Calculated properties

| Compound | Space group | Method | Cell volume per atom [Å³ per atom] |
|---|---|---|---|
| LaMoCuAl$_5$ | #5 | SevenNet-l3i5 (machine-learned potential) | 19 |
| TiRuPtAl | P4mm | DFT-r2SCAN | 14 |
| Hf$_2$Rh$_2$Au | #127 | DFT-r2SCAN | 18 |
| BaSn$_2$O$_3$ | #74 | DFT-r2SCAN | 21 |
| Cu$_2$GeSTe$_2$ | #44 | DFT-PBEsol | 23 |
| Sc$_2$Mn$_3$ZnCd$_3$ | #8 | SevenNet-0 (machine-learned potential) | 17 |
| ordered Hf$_{0.5}$Zr$_{0.5}$Br$_2$Cl | #5 | r2SCAN+D3(BJ) | 29 |
| Y2RhAl4Ge2 | I4/mmm | r2SCAN+rVV10 | 19 |
| Ba$_3$PbCa$_4$Te$_8$ | #139 | DFT-HSE06 | 37 |
| ordered ZrTe$_{0.5}$Se$_{1.5}$ | #8 | DFT-r2SCAN | 23 |
| Pb5SSe4 | I4/m | PET-OMat-S (machine-learned potential) | 29 |
| Pd$_4$Ag$_3$Ga | #139 | MACE-MPA-0 (machine-learned potential) | 16 |